r2SCAN+rVV10 gives a single Co adatom on Al(111) with Ti in a quarter of its top layer (remark: functionals disagree on its spin; the added element's arrangement is assumed) a dTS(ad–Al), shortest, lowest-barrier hop of 2.33 angstrom, a hTS of the easiest hop (zero at the clean surface's outermost atom) of 1.57 angstrom and an unsigned Hirshfeld spin moment of the adatom in the transition state for the easiest hop of 1.87 Bohr magnetons.